Simulation summary

Task: estimate the PET-MAD-S 1.6 (machine-learned potential) result for Si3C2Ge (I-4m2).
Answer: shear modulus (Hill average) 96.58 GPa, Young's modulus (Hill average) 242.0 GPa, elastic constant C11 272.1 GPa, elastic constant C12 97.65 GPa, elastic constant C13 109.2 GPa and elastic constant C33 295.2 GPa

Q: What does PET-OMAD-S (machine-learned potential) give for SrCa₃Sb₄N₄ (#8)?
A: The shear modulus (Hill average) is 31.38 GPa, the Young's modulus (Hill average) is 78.69 GPa, the highest zone-centre vibration of the computed cell is 642.4 cm⁻¹, the energy of mixing from CaSbN and SrSbN in the P21/m structure is 9.474 meV/atom, the Poisson's ratio (Hill average) is 0.254 and the longitudinal speed of sound in a polycrystal is 4.376 km/s.

Task: estimate the DFT (r2SCAN) result for CaMn2NP (Cmcm) (remark: doubtful).
Answer: shear modulus (Hill average) 77.82 GPa, Young's modulus (Hill average) 181.8 GPa, Poisson's ratio (Hill average) 0.168, longitudinal speed of sound in a polycrystal 6.410 km/s, transverse speed of sound in a polycrystal 4.049 km/s and elastic Debye temperature 555.1 K

Q: What does DFT-PBEsol give for Be₂Al₂Si₂P₃N₃ (#1)?
A: The shear modulus (Hill average) is 77.49 GPa, the Young's modulus (Hill average) is 196.0 GPa, the highest zone-centre vibration of the computed cell is 748.1 cm⁻¹, the energy of mixing from BeAlSiN3 and BeAlSiP3 in the Cc structure is 236.3 meV/atom, the Poisson's ratio (Hill average) is 0.265 and the longitudinal speed of sound in a polycrystal is 9.144 km/s.

Task: estimate the PET-OMAD-S (machine-learned potential) result for SrPt₂ZnIn (#119).
Answer: shear modulus (Hill average) 24.86 GPa, Young's modulus (Hill average) 68.52 GPa, elastic constant C11 113.6 GPa, elastic constant C12 68.42 GPa, elastic constant C13 87.45 GPa and elastic constant C33 153.8 GPa

Task: estimate the PET-OMat-S (machine-learned potential) result for Cu4SnSb10 (R3m).
Answer: shear modulus (Hill average) 15.82 GPa, Young's modulus (Hill average) 40.84 GPa, elastic constant C11 58.06 GPa, elastic constant C12 22.00 GPa, elastic constant C13 18.17 GPa and elastic constant C33 60.24 GPa

Q: What does PET-MAD-S 1.6 (machine-learned potential) give for CuAsSe (P-3m1)?
A: The shear modulus (Hill average) is 22.10 GPa, the Young's modulus (Hill average) is 59.76 GPa, the elastic constant C11 is 102.0 GPa, the elastic constant C12 is 62.43 GPa, the elastic constant C13 is 38.01 GPa and the elastic constant C33 is 124.3 GPa.

Task: estimate the PET-MAD-S 1.6 (machine-learned potential) result for LiBeAs (P63mc).
Answer: shear modulus (Hill average) 64.34 GPa, Young's modulus (Hill average) 146.8 GPa, elastic constant C11 163.3 GPa, elastic constant C12 37.44 GPa, elastic constant C13 19.30 GPa and elastic constant C33 138.2 GPa

Task: estimate the DFT (LDA) result for KNa₂Au₃BiSb (#160).
Answer: shear modulus (Hill average) 17.46 GPa, Young's modulus (Hill average) 44.96 GPa, elastic constant C11 62.62 GPa, elastic constant C12 33.19 GPa, elastic constant C13 20.92 GPa and elastic constant C33 48.57 GPa

Q: What does SevenNet-l3i5 (machine-learned potential) give for In₄BPSb₄ (#160)?
A: The shear modulus (Hill average) is 6.10 GPa, the Young's modulus (Hill average) is 17.35 GPa, the elastic constant C11 is 37.58 GPa, the elastic constant C12 is 35.48 GPa, the elastic constant C13 is 28.66 GPa and the elastic constant C33 is 90.09 GPa.

Q: What does SevenNet-0 (machine-learned potential) give for Mg₄ZnS₅ (#119)?
A: The shear modulus (Hill average) is 23.65 GPa, the Young's modulus (Hill average) is 62.25 GPa, the elastic constant C11 is 94.74 GPa, the elastic constant C12 is 27.40 GPa, the elastic constant C13 is 46.93 GPa and the elastic constant C33 is 75.93 GPa.

Task: estimate the PET-OMAD-S (machine-learned potential) result for V₆PtSi (#200).
Answer: shear modulus (Hill average) 95.97 GPa, Young's modulus (Hill average) 248.9 GPa, elastic constant C11 359.0 GPa, elastic constant C12 126.4 GPa, elastic constant C44 84.39 GPa and Poisson's ratio (Hill average) 0.297

Q: What does MACE-MPA-0 (machine-learned potential) give for MgScGe₂ (#123)?
A: The shear modulus (Hill average) is 25.04 GPa, the Young's modulus (Hill average) is 67.16 GPa, the elastic constant C11 is 84.52 GPa, the elastic constant C12 is 66.78 GPa, the elastic constant C13 is 49.79 GPa and the elastic constant C33 is 139.5 GPa.

Q: What does PET-OMat-S (machine-learned potential) give for Co₃PtSi₈ (#221)?
A: The shear modulus (Hill average) is 55.53 GPa, the Young's modulus (Hill average) is 149.8 GPa, the highest zone-centre vibration of the computed cell is 401.7 cm⁻¹, the energy of mixing from CoSi2 and PtSi2 in the Fm-3m structure is -11.94 meV/atom, the Poisson's ratio (Hill average) is 0.349 and the longitudinal speed of sound in a polycrystal is 6.285 km/s.

Q: What does DFT-PBEsol give for monoclinic Ba₂BiTaO₆?
A: The shear modulus (Hill average) is 45.49 GPa, the Young's modulus (Hill average) is 122.7 GPa, the Poisson's ratio (Hill average) is 0.348, the longitudinal speed of sound in a polycrystal is 4.904 km/s and the transverse speed of sound in a polycrystal is 2.365 km/s.

Task: estimate the PET-OMat-S (machine-learned potential) result for TiNbGaC (#164).
Answer: shear modulus (Hill average) 100.6 GPa, Young's modulus (Hill average) 248.0 GPa, elastic constant C11 283.5 GPa, elastic constant C12 84.40 GPa, elastic constant C13 98.53 GPa and elastic constant C33 262.8 GPa